DFT results

r2SCAN+rVV10 run on BCl3 adsorbed on α-cristobalite SiO2(101) with 4.9 single silanols per nm², coverage 0.61 per nm², intact finished: min. d(B–O), adsorbate B to surface O = 1.57 Å, shortest H···Cl hydrogen-bond distance (surface O-H donor) = 2.21 Å, largest Δr(B–Cl) upon adsorption = 0.110 Å